Calculations on a surface Si atom (bonded to 4 O, and to C of the adsorbate; 1.6 Å below the adsorbate-free surface's top heavy atom) beside intact adsorbed CH2 on α-cristobalite SiO2 (101) with silanol number αOH = 4.9 nm⁻² (single silanols) (coverage 0.61 per nm²) with r²SCAN+rVV10 (remark: at best metastable, as a reacted form is lower) yield a distance from Si to its nearest bonded O neighbour of 1.67 Å, a maximum Si–O bond length of 1.73 Å and a surface–adsorbate Si–C bond length of 2.01 Å.